monoclinic Mn3Rh2Se8 (space group C2/m, #12); r²SCAN (remark: not the ground state); enthalpy of formation -0.6 eV atom⁻¹
TaMoN (space group R3m), (11-20) surface, 4.4 Å film; HSE; electron work function 3.7 eV